DFT results

| Formula | Symmetry | System | Theory | Remark | Initial-state N 1s binding-energy shift from the perfect crystal (mean over 3 atoms 2.2 Å from the defect's centre) [eV] | Initial-state N 1s binding-energy shift from the perfect crystal (one atom 3.3 Å from the defect's centre) [eV] | Initial-state N 1s binding-energy shift from the perfect crystal (one atom 3.9 Å from the defect's centre) [eV] | Initial-state N 1s binding-energy shift from the perfect crystal (mean over 3 atoms 4.0 Å from the defect's centre) [eV] |
|---|---|---|---|---|---|---|---|---|
| wurtzite AlN | P63mc | Be substituting for Al complexed with C substituting for N, net charge 0 e | r2SCAN | such values missed their lab check | 0.00 | -0.08 | 0.03 | 0.22 |